According to r²SCAN, GaNa₃O₆Y₂ (space group No. 12) has a high-frequency dielectric constant ε_∞ (r2SCAN) of 3.41.